- cubic TbMg(100)/tetragonal ZnGa₂S₄(100): r²SCAN+rVV10 with HSE06 band edges (remark: this method failed a lab check: a barrier's change between two metals on one substrate; 4f levels left out) n-type Schottky barrier height 1.22 eV, p-type Schottky barrier height 2.35 eV